When Cd$_2$GaIn$_3$O$_8$ [R-3m] is calculated with MACE-MPA-0 (machine-learned potential), the arithmetic mean of the Voigt and Reuss shear moduli is 46.41 GPa, the E$_{Hill}$ is 124.6 GPa, the second-order elastic constant C$_{11}$ is 210.0 GPa, the second-order elastic constant C$_{12}$ is 105.3 GPa, the second-order elastic constant C$_{13}$ is 86.22 GPa and the second-order elastic constant C$_{33}$ is 207.0 GPa.

We ran PBE+U on Cs$_2$Ni$_4$O$_7$ [P-31m] and found that its magnetic moment is 0.00 μ_B/atom.

We ran Stillinger-Weber (force field) on Zn5Se4Te [I-4m2] (+2% biaxial strain in the (100) plane) and found that its atomic volume is 24.6 Å³ per atom.

When SnCSiO$_6$ [P2] is calculated with PBE (remark: doubtful: it includes the strain energy of another functional's geometry), the heat of formation is -1.58 eV atom⁻¹.